{"compound": "PdSi3P2", "space_group": "P1", "system": "Ge substituting for Si (site 6 of 6), 1 in 18", "method": "PBEsol", "substitution energy [eV]": 0.35}
{"compound": "platinum palladium antimonide (PtPd3Sb)", "space_group": "C2/m", "system": "Ag substituting for Pd (Ag_Pd) (next to 6 Pd, 1 Pt and 5 Sb), 1 in every 18 substituted", "method": "r²SCAN", "substitution energy [eV]": 0.66}
{"compound": "V5Mo3", "space_group": "P4/mmm", "system": "Nb substituting for Mo (site 2 of 2), 1 in 12", "method": "r²SCAN", "substitution energy [eV]": 0.51}
{"compound": "MgCu2GeTe4", "space_group": "I-42m", "system": "Pb substituting for Cu (Pb_Cu), 1 in every 10 substituted", "method": "HSE06", "remark": "doubtful: it includes the strain energy of another functional's geometry", "substitution energy [eV]": 1.43}
{"compound": "intermetallic Y4Ru3In", "space_group": "P4/mmm", "system": "Ge substituting for In (Ge_In), 1 in every 4 substituted", "method": "r²SCAN", "substitution energy [eV]": -0.43}
{"compound": "carborundum", "space_group": "P3m1", "system": "S substituting for C (S_C) (site 2 of 5), 1 in every 20 substituted", "method": "MACE-MPA-0 (machine-learned potential)", "remark": "doubtful: the cell, or its vacuum, may be too small for this result", "substitution energy [eV]": 1.92}
{"compound": "magnesium rhodium nickel carbide (MgRh2NiC)", "space_group": "P4/mmm", "system": "Ag substituting for Rh (Ag_Rh), 1 in every 12 substituted", "method": "HSE06", "substitution energy [eV]": 2.39}
{"compound": "TaPt2Se5Te", "space_group": "Cm", "system": "S substituting for Te (S_Te), 1 in every 6 substituted", "method": "r²SCAN+D3(BJ)", "remark": "doubtful: the cells may differ in a second way, such as a distortion that only some of them made, so their differences needn't come from the stated change", "substitution energy [eV]": -1.08}
{"compound": "intermetallic Mg2Pt9Ag", "space_group": "P4/mmm", "system": "Li substituting for Mg (Li_Mg), 1 in every 4 substituted", "method": "r²SCAN+SOC", "substitution energy [eV]": 0.80}
{"compound": "Ti4AlSiC2", "space_group": "P-6m2", "system": "Hf substituting for Ti (site 1 of 2), 1 in 16", "method": "SevenNet-0 (machine-learned potential)", "substitution energy [eV]": -0.04}
{"compound": "In6NP4As", "space_group": "R3", "system": "Si substituting for P (site 2 of 2), 1 in 8", "method": "r²SCAN+SOC", "remark": "doubtful: it includes the strain energy of another functional's geometry", "substitution energy [eV]": 2.00}
{"compound": "Ca2Au3Bi", "space_group": "P6/mmm", "system": "Mg substituting for Ca (next to 12 Au and 2 Ca), 1 in 12", "method": "HSE06", "substitution energy [eV]": 1.63}
{"compound": "intermetallic Pt2AgSn4", "space_group": "R-3m", "system": "Sb substituting for Sn (Sb_Sn) (4-fold site), 1 in every 16 substituted", "method": "rev-vdW-DF2", "remark": "doubtful: it includes the strain energy of another functional's geometry", "substitution energy [eV]": 0.31}
{"compound": "intermetallic SrGa3Al4", "space_group": "P4/mmm", "system": "Sn substituting for Al (Sn_Al), 1 in every 16 substituted", "method": "r²SCAN", "remark": "doubtful", "substitution energy [eV]": 0.65}
{"compound": "In4NPAs2", "space_group": "Pmm2", "system": "Sn substituting for In (Sn_In) (next to 1 N), 1 in every 16 substituted", "method": "r²SCAN+D3(BJ)-ATM", "substitution energy [eV]": 0.64}
{"compound": "intermetallic Rh4Cu5", "space_group": "I4/mmm", "system": "Ni substituting for Cu (Ni_Cu) (next to 4 Cu and 8 Rh), 1 in every 15 substituted", "method": "r²SCAN+rVV10", "substitution energy [eV]": 0.05}